Computed values

At the r²SCAN level, InPaO4 (P4_122, No. 91) shows a volume of 12.7 Å³ per atom. According to r²SCAN+rVV10, Cr4Pd (I4/mmm) has a volume of 13.7 Å³ per atom. According to r²SCAN+rVV10, HgGeMoBr6 (P-1, No. 2) has a volume of 32.4 Å³ per atom. According to r²SCAN+U, NiAl2O5 (Pnnm) has a volume of 11.7 Å³ per atom. At the r²SCAN level, Sr2CoSe4 (P2_1/c, No. 14) shows a volume of 25.2 Å³ per atom. According to r²SCAN, Mg3ScN3 (I4_132, No. 214) has a volume of 12.7 Å³ per atom. At the r²SCAN level, CaMgCu4 (F-43m, No. 216) shows a volume of 15.5 Å³ per atom. According to r²SCAN, Cs2FeH8 (I-42m, No. 121) has a volume of 17.2 Å³ per atom.